crystal  space group  case  theory  remark  energy relative to the ordered P63mc structure [meV per atom]
HgMgSe2  P3m1  P3m1 order with 12% unlike pairs  DFT-PBEsol  -  -6.482
Zn2SSe  P3m1  P3m1 order with 25% unlike pairs  PET-OMat-S (machine-learned potential)  -  -0.241
SSeW  P$\bar{6}$m2  ordered P$\bar{6}$m2 structure with 30% unlike-atom pairs  r2SCAN+rVV10  doubtful: it includes the strain energy of another functional's geometry  5.633
MgO$_{3}$Zn$_{2}$  P3m1  ordered P3m1 structure with 17% unlike-atom pairs  rigid-ion Morse (force field)  -  0.164
As$_{2}$In$_{3}$P  P3m1  ordered P3m1 structure with 17% unlike-atom pairs  HSEsol  doubtful: it includes the strain energy of another functional's geometry  -0.096
C$_{2}$SiTa  P3m1  ordered P3m1 structure with 38% unlike-atom pairs  RPBE  doubtful: it includes the strain energy of another functional's geometry  -38.43
C$_{2}$SiW  P3m1  ordered P3m1 structure with 25% unlike-atom pairs  rev-vdW-DF2  doubtful: it includes the strain energy of another functional's geometry  -99.09
C$_{2}$SiTi  P3m1  ordered P3m1 structure with 38% unlike-atom pairs  DFT-PBE  doubtful: it includes the strain energy of another functional's geometry  -7.397